[PET-OMat-S+D3(BJ) (machine-learned potential)] monoclinic HSbTe2 in C2/m: average volume per atom = 27 Å^3/atom
[SevenNet-l3i5 (machine-learned potential)] tetragonal MgSc2Sn2 in P4/mbm: average volume per atom = 24 Å^3/atom
[MACE-MPA-0 (machine-learned potential)] rhombohedral Cd3SnSeTe3 in R3m: average volume per atom = 29 Å^3/atom
[DFT-LDA] orthorhombic TaNiGe in Pnma: average volume per atom = 14 Å^3/atom